With HSE06, we obtain for Al6CuRh (Fm-3m, no. 225) a volume per atom of 14.7 Å3/atom.